First-principles data

| crystal | space group | functional | average distance from the C site to its 4 nearest neighbors [Å] |
|---|---|---|---|
| Ge4C | C2/m, monoclinic | PBE | 2.095 |
| SnGeC3 | Cm, monoclinic | PBEsol | 1.902 |
| carbon dioxide | C2/c, monoclinic | PBEsol | 1.389 |
| CSi2 | Cm, monoclinic | PBEsol | 1.899 |
| CSi7 | Cm, monoclinic | PBEsol | 2.006 |
| Lu2C2O7 | C2/m, monoclinic | PBEsol | 1.405 |
| CSiGe | Cm, monoclinic | PBE | 1.896 |